| Crystal | System | Functional | log10 k<sub>f</sub>(200 °C) in s⁻¹ | log10 k<sub>f</sub>(300 °C) in s⁻¹ | log10 k<sub>f</sub>(400 °C) in s⁻¹ | log10 of the reverse rate constant in s⁻¹ at 300 °C, per site at unit coverages |
|---|---|---|---|---|---|---|
| cleavage of adsorbed SiClN(C(CH<sub>3</sub>)(NCH<sub>3</sub>))(CH<sub>3</sub>) into surface-bound N,N'-dimethylacetamidinate and SiCl on the nickel-terminated (100) face of delta-Ni<sub>2</sub>Si (axes chosen so that b < a < c) | Me-amd: N,N'-dimethylacetamidinate | harmonic transition-state theory on RPBE//rev-vdW-DF2 | 6.2 | 7.3 | 8.0 | 7.9 |